Computed values

According to DFT (r2SCAN), Cr1 H6 Li3 (space group No. 12) has an avg. NN distance at the Cr site (6 neighbors) of 1.705 angstrom.
At the DFT (PBEsol) level, Cr1 Se4 Ta2 (space group No. 12) shows an avg. NN distance at the Cr site (6 neighbors) of 2.563 angstrom.
At the DFT (r2SCAN) level, Cr2HfTaC2N2 (space group C2/m) shows an avg. NN distance at the Cr site (6 neighbors) of 2.149 angstrom.
According to DFT (r2SCAN), HfCr3C2N2 (space group C2/m) has an avg. NN distance at the Cr site (6 neighbors) of 2.084 angstrom.